Simulation summary

| Compound | Space group | System | Method | Remark | Result |
|---|---|---|---|---|---|
| Si2CN4 | Aea2 | Pd_Si defect | HSE06 | less sure for a partly filled d or f shell; a charge may not be stable; the carriers may be the host's own; the host's gap may be too narrow | transition level above valence band (-3/-4) 5.76 eV; transition level below conduction band (-3/-4) 0.03 eV |
| hexagonal La2O3 | P-3m1 | Y_La–Zr_La pair, charge 0, spin 1/2, about Cs symmetry, nucleus: La with 7 O at 2.34 to 2.77 Å, 6.46 Å from the atom with the most spin, mean of 2 alike | DD-PBE0 on HSE06 geometries | this charge is never the stable one | net spin on the atom (in its Voronoi cell) 0.004 electrons |
| the reaction HCOOH* → COOH* + H* on Ru(10-15) precovered with 1.8 acac per nm² | - | 1.69 nm² cell, acac: acetylacetonate | r2SCAN+rVV10//rev-vdW-DF2 | the same calculation in rev-vdW-DF2 missed its lab check on clean surfaces' barriers; the clean surface was searched harder than the layer; the saddle is mainly another motion than the bond's breaking; the clean surface's value is doubtful; the clean surface's cell may differ in width | energy of the transition state less that on the clean surface, both relative to the gas -0.25 eV |
| hydroxylated monoclinic HfO2(-111), with 2.3 terminal OH, 2.3 bridging OH and 2.3 H2O per nm² | - | reaction O-H* + AlCl3 → O-AlCl2* + HCl (first ligand exchange), cell area 1.31 nm² | r2SCAN+rVV10 | other bonds change too | length of the new Al-O bond in the product 1.81 Å |
| bare InP(110) | - | Si atom (bonded to N and 3 C) of intact adsorbed SiMe3(NMe2), coverage 0.68 per nm² | r2SCAN ΔSCF on r2SCAN+rVV10 geometries | its lab check passed, but had no case like this | core-level Si 2p3/2 binding energy (from the vacuum level of the adsorbate-free surface, calibrated to one measured line) 106.08 eV |
| adsorbate-free Rh(111) surface | - | ordered monolayer of the carboxylic acid C12H25NO2 (R-COOH → RCOO* + ½ H2, R = 11-aminoundecyl), 4.6 × 10¹⁴ molecules/cm², 2 per cell | rev-vdW-DF2 | this kind of calculation missed its lab check; such tilts were far too large | mean tilt of the tails from the surface normal 37.5 degrees |
| beta-Ga2O3 | C2/m | C on O's site next to a vacancy of O, on the O site with 3 Ga neighbours at a mean 1.91 Å and the O site with 4 Ga neighbours at a mean 2.01 Å, net spin 0 μB at charge +2 and 1 μB at charge +1, in a metastable form at charge +2 | HSE06 | one charge is never the lowest (negative U); such energies were too low in their lab check | vertical emission energy if radiative (electron capture at charge +2) 1.47 eV; vertical photoionization energy (electron release from charge +1) 3.34 eV |
| diamond cubic Si | Fd-3m | Bi on Si's site next to Bi on Si's site, net spin 1 μB at charge +1 and 0 μB at charge 0 | HSE06 | one charge is never the lowest (negative U); it has rearranged away from the named sites; the pair isn't bound at some charges; one vibration describes it poorly; from an extrapolated curve; such values missed their lab check | Huang Rhys factor (charge 0, from the geometry of charge +1) 43 |